Computed values

Calculations on the transition structure for formation of Ir(CH$_3$)F$_5$ and Ga(CH$_3$)$_2$F via gas-phase ligand exchange of IrF$_6$ with Ga(CH$_3$)$_3$ (quartet path, step 2 of 2) with ωB97X-D3(BJ) yield a Ga–F distance (bond formed in the reaction) of 1.90 Å and a Mayer bond order for the gallium–fluorine bond established in the course of the reaction of 0.54.